Simulation summary

| compound | symmetry | case | method | remark | result | observed |
|---|---|---|---|---|---|---|
| tetragonal CaMg2Ga2N4 | P4_2/m | temperature: 300 | hybrid DFT (HSE06) | - | HSE06 BTE lattice thermal conductivity κ_L in the best-conducting direction at 300 K 9.90 W m⁻¹ K⁻¹; HSE06-BTE average κ_lat at 300 K with no isotope scattering 5.86 W m⁻¹ K⁻¹; Γ_4ph/Γ_total of heat-carrying modes (300 K, BTE, HSE06) 14.3 %; phonon mean free path at 50% cumulative lattice thermal conductivity at 300 K (BTE, HSE06) 9.2 nm; phonon thermal conductivity along a at 300 K from the BTE with HSE06 force constants 3.69 W m⁻¹ K⁻¹; HSE06 phonon thermal conductivity in the b direction at 300 K from Boltzmann transport theory 3.69 W m⁻¹ K⁻¹ | - |
| chalcopyrite BeSnAs2 | - | - | hybrid DFT (HSE06) | - | HSE06 BTE lattice thermal conductivity κ_L in the best-conducting direction at 300 K 28.23 W m⁻¹ K⁻¹ | - |
| pyrite-type SiN2 | - | temperature: 300 | hybrid DFT (HSE06) | - | HSE06 BTE lattice thermal conductivity κ_L in the best-conducting direction at 300 K 239.00 W m⁻¹ K⁻¹; HSE06-BTE average κ_lat at 300 K with no isotope scattering 258.87 W m⁻¹ K⁻¹; Γ_4ph/Γ_total of heat-carrying modes (300 K, BTE, HSE06) 1.8 %; phonon mean free path at 50% cumulative lattice thermal conductivity at 300 K (BTE, HSE06) 222.1 nm; phonon thermal conductivity along a at 300 K from the BTE with HSE06 force constants 239.00 W m⁻¹ K⁻¹; HSE06 phonon thermal conductivity in the b direction at 300 K from Boltzmann transport theory 239.00 W m⁻¹ K⁻¹ | - |
| o-Zr3N4 | - | - | hybrid DFT (HSE06) | - | HSE06 BTE lattice thermal conductivity κ_L in the best-conducting direction at 300 K 8.62 W m⁻¹ K⁻¹ | - |
| CaBeSe2 | Fdd2 | - | hybrid DFT (HSE06) | - | HSE06 BTE lattice thermal conductivity κ_L in the best-conducting direction at 300 K 3.65 W m⁻¹ K⁻¹ | - |
| monoclinic Cd2Zn2Te3Se | C2 | temperature: 300 | hybrid DFT (HSE06) | - | HSE06 BTE lattice thermal conductivity κ_L in the best-conducting direction at 300 K 5.58 W m⁻¹ K⁻¹; HSE06-BTE average κ_lat at 300 K with no isotope scattering 5.49 W m⁻¹ K⁻¹; Γ_4ph/Γ_total of heat-carrying modes (300 K, BTE, HSE06) 15.1 %; phonon mean free path at 50% cumulative lattice thermal conductivity at 300 K (BTE, HSE06) 125.1 nm; phonon thermal conductivity along a at 300 K from the BTE with HSE06 force constants 5.23 W m⁻¹ K⁻¹; HSE06 phonon thermal conductivity in the b direction at 300 K from Boltzmann transport theory 5.37 W m⁻¹ K⁻¹ | - |
| hexagonal Y2CTe | P6_3/mmc | temperature: 300 | hybrid DFT (HSE06) | without scattering by electrons; metallic, and in good metals electrons carry most of the heat; the lattice part leaves out scattering by electrons, so may be too high | HSE06 BTE lattice thermal conductivity κ_L in the best-conducting direction at 300 K 5.93 W m⁻¹ K⁻¹; HSE06-BTE average κ_lat at 300 K with no isotope scattering 5.52 W m⁻¹ K⁻¹; phonon thermal conductivity along a at 300 K from the BTE with HSE06 force constants 5.17 W m⁻¹ K⁻¹; HSE06 phonon thermal conductivity in the b direction at 300 K from Boltzmann transport theory 5.17 W m⁻¹ K⁻¹; phonon thermal conductivity along c at 300 K from Boltzmann transport calculations with the HSE06 hybrid functional 5.93 W m⁻¹ K⁻¹ | - |
| ullmannite-type IrSbSe | P2_13 | - | hybrid DFT (HSE06) | - | HSE06 BTE lattice thermal conductivity κ_L in the best-conducting direction at 300 K 21.21 W m⁻¹ K⁻¹ | - |
| AgCd2GaS4 | Pmn21 | - | hybrid DFT (HSE06) | - | HSE06 BTE lattice thermal conductivity κ_L in the best-conducting direction at 300 K 2.74 W m⁻¹ K⁻¹ | - |
| rhombohedral In6IrO12 | R-3 | temperature: 300 | hybrid DFT (HSE06) | without scattering by spins | HSE06 BTE lattice thermal conductivity κ_L in the best-conducting direction at 300 K 4.37 W m⁻¹ K⁻¹; HSE06-BTE average κ_lat at 300 K with no isotope scattering 3.59 W m⁻¹ K⁻¹; phonon thermal conductivity along a at 300 K from the BTE with HSE06 force constants 3.20 W m⁻¹ K⁻¹; HSE06 phonon thermal conductivity in the b direction at 300 K from Boltzmann transport theory 3.20 W m⁻¹ K⁻¹; phonon thermal conductivity along c at 300 K from Boltzmann transport calculations with the HSE06 hybrid functional 4.37 W m⁻¹ K⁻¹ | - |
| chalcopyrite CuGaTe2 | - | temperature: 300 | hybrid DFT (HSE06) | - | HSE06 BTE lattice thermal conductivity κ_L in the best-conducting direction at 300 K 10.24 W m⁻¹ K⁻¹; HSE06-BTE average κ_lat at 300 K with no isotope scattering 10.11 W m⁻¹ K⁻¹; Γ_4ph/Γ_total of heat-carrying modes (300 K, BTE, HSE06) 15.1 %; phonon mean free path at 50% cumulative lattice thermal conductivity at 300 K (BTE, HSE06) 159.7 nm; phonon thermal conductivity along a at 300 K from the BTE with HSE06 force constants 9.78 W m⁻¹ K⁻¹; HSE06 phonon thermal conductivity in the b direction at 300 K from Boltzmann transport theory 9.78 W m⁻¹ K⁻¹ | thermal conductivity 0.064 W/(cm K) (chalcopyrite) |
| tetragonal Ag2CdGeTe4 | I-42m | - | hybrid DFT (HSE06) | - | HSE06 BTE lattice thermal conductivity κ_L in the best-conducting direction at 300 K 1.44 W m⁻¹ K⁻¹; increase in lattice thermal conductivity on isotopic purification at 300 K (HSE06) 0.91 % | - |